First-principles data

F2 Ga1 H4 Y1 [I4/mmm] by SevenNet-0 (machine-learned potential) → cell volume per atom 15.4 Å^3/atom